Computed values

1. gallium phosphide (GaP), Na_i, ground-state configuration along the migration path: DFT-r2SCAN (remark: a rival form or path lies close; not checked against measurements) relaxation volume in charge state +1 with the Fermi level at the valence band maximum 15.7 Å³, defect relaxation volume in charge state +1 at E_F = E_CBM 12.6 Å³
2. S_Ru at the Σ7 (321)[-111] STGB in CsCl-type RuAl, solute coverage 1.0 atoms/nm²: DFT-r2SCAN (remark: not checked against measurements) E_seg (best site, relative to the matching site in bulk RuAl, negative if bound) -1.43 eV
3. self-trapped holes (a peroxide at charge +2) in amorphous In-Ga-Zn oxide (In:Ga:Zn = 1:1:2), on atoms within a few Å of an O site at the top of the valence band, originally bonded to Zn at 1.88 Å, Zn at 1.90 Å, Zn at 1.91 Å: DFT-HSE06 (remark: a learned potential made the glass; not checked against measurements, and a related check on crystals missed; a single hole may be bound too weakly; one site in one model) donor ionization energy (+1/0) 1.90 eV, (+1/0) charge transition level above the VBM 0.57 eV
4. HfZrO4 [Pc], Sr on Hf's site next to interstitial H, polar orthorhombic phase, Hf and Zr in alternate (001) planes, charge -3, C1 symmetry: RPBE at r2SCAN's lattice d(H–Zr) at the defect 2.008 angstrom
5. the reaction Al(CH3CH(CH2)CH3)2Br* → Al(CH3CH(CH2)CH3)Br* + CH3CH(CH2)CH3* on Al-terminated Al3Ti(110): RPBE//rev-vdW-DF2 (remark: this method puts whole depositions too far uphill) ΔE of reaction with adsorbates at infinite separation -0.49 eV
6. adsorbed CCHCHCHC on Ru(10-11): RPBE//rev-vdW-DF2 (remark: the same calculation in rev-vdW-DF2 missed its lab check) formation energy relative to CH4(g) and H2(g) 5.37 eV
7. germanium (Ge), Hg_Ge, total magnetization (μB): 1 for q = -1, 0 for q = -2: DFT-HSE06 (remark: the carrier changes its orbital on the way; such barriers missed their lab check, and real ones can be far lower) classical barrier to electron trapping by the defect in charge state -1, from configuration-coordinate curves 0.45 eV, activation barrier for capture of an electron at charge -1, Marcus model 0.89 eV, hole capture barrier from Marcus theory (initial charge state -2) 0.37 eV
8. antipolar orthorhombic (Pbca) Hf0.5Zr0.5O2 with Al on 6.25% of the cation sites and compensating vacancies on 1.56% of the O sites, clamped to the polar phase's (001) plane at +2% biaxial strain, in its own lowest orientation, one quasi-random Hf15Zr15Al2O63 cell: DFT-PBEsol (remark: not checked against measurements) calculated E_g (counting any defect levels) 3.65 eV
9. α-cristobalite SiO2(101) surface with 4.9 single silanol groups per nm², band of the torsion of CH3 bonded to C (one mode per cell) at the reacting site after the step O-H* + Si(nPr)Cl3 → O-Si(nPr)Cl2* + HCl, simulation cell of 1.6 nm²: r2SCAN+rVV10 (remark: not checked against measurements; the product may have lower forms; less sure, as it couples to atoms that were held) IR band intensity per simulation cell (electric field along the surface normal) 0.2 km/mol
10. hydroxylated monoclinic HfO2(-111), with 2.3 terminal OH and 2.3 bridging OH per nm², band of the O-H stretch of hydrogen-bonded OH bonded to two Hf (one mode per cell) at the reacting site after the step O-H* + SiMe3(NMe2) → O-SiMe3* + HNMe2, 1.3 nm² cell: rev-vdW-DF2 (remark: the product may have lower forms) ⟨d⟩ of the stretching bonds 1.004 angstrom
11. bare anatase TiO2(101), ordered monolayer of the phosphonic acid C2H7O3P (R-PO(OH)2 → RPO3H* + H*, R = ethyl, H* on a surface anion), 3.45 molecules per nm², 2 per cell: rev-vdW-DF2 (remark: not checked against measurements) energy of reaction per attached molecule starting from the unfunctionalised substrate and the gas (negative if downhill) -2.29 eV, ΔE_rxn per unit area (vs uncoated surface + gas, negative if exothermic) -7.9 eV/nm²
12. diamond cubic Si [Fd-3m], S on Si's site next to interstitial Cl, charge +1, Cs symmetry, atom: the defect's S, with 3 Si and 1 Cl as neighbours: DFT-r2SCAN Einstein frequency along the stiffest axis (all other atoms fixed) 308 cm⁻¹, single-atom vibrational frequency along the axis of intermediate stiffness with all other atoms frozen 260 cm⁻¹, lowest vibrational wavenumber from the single-atom partial Hessian (all other atoms frozen) 255 cm⁻¹
13. anatase TiO2 co-doped with 1 Al and 1 Ta on Ti sites per 16 formula units, most stable of the configurations tested, unstressed: DFT-PBEsol (remark: the same calculation in r2SCAN+rVV10 missed its lab check; these methods wrongly put other TiO2 phases below rutile) ΔE vs. rutile -46.6 meV per formula unit
14. glassy InGaZnO4, O atom (bonded to 2 Ga and 1 Zn; 3.87 Å from the defect) at interstitial H (charge -1; as H on metal; nearest metals Zn at 1.7 Å, Zn at 1.7 Å, Ga at 2.8 Å, Zn at 3.4 Å and Ga at 3.5 Å): HSE06 on r2SCAN geometries (remark: such values missed their lab check; a learned potential made the glass; usually not the lowest form at this charge; includes a lasting rearrangement of the glass) ¹⁷O quadrupolar coupling constant C_Q 5.23 MHz
15. In-Ga-Zn oxide (amorphous, 1:3:2 metal atomic ratio), Zn atom (with a share of the trapped electrons; neighbours O at 1.96, 2.00 and 2.04 Å; nearest metal Ga at 2.46 Å; 1.52 Å from the defect) at an O vacancy (charge 0; the missing O was bonded to 1 In, 1 Ga and 2 Zn; nearest metals Ga at 1.5 Å, Zn at 1.5 Å, Zn at 2.3 Å, In at 2.7 Å and Ga at 3.4 Å): DFT-r2SCAN (remark: such values missed their lab check; a learned potential made the glass; the sign means little, as η is near 1) C_Q (e²qQ/h) of ⁶⁷Zn -12.8 MHz, quadrupole asymmetry parameter η 0.93
16. polar orthorhombic (Pca21) ZrO2 with La on 6.25% of the cation sites and Ta on 6.25% of the cation sites, stress-free, one quasi-random Zr28La2Ta2O64 cell: DFT-r2SCAN (remark: not checked against measurements) VRH bulk modulus 191 GPa, shear modulus (Voigt–Reuss–Hill average) 97 GPa